non-crystalline Te-Ge-Ga (14 at.% Ge and 8 at.% Ga, balance Te) by r²SCAN+rVV10 (remark: a learned potential made the glass) -> mass density 5.45 g/cm^3
non-crystalline SiAlON (24.6 at.% Si, 13.2 at.% Al, 48.5 at.% O and 13.7 at.% N) by r²SCAN+rVV10 (remark: a learned potential made the glass) -> mass density 2.730 g/cm^3, E-modulus 131.028 GPa, mean coordination of the cations 4.110, mean bond length ⟨d⟩ 1.719 Å, energy of formation ΔE$_f$ -2.544 eV per atom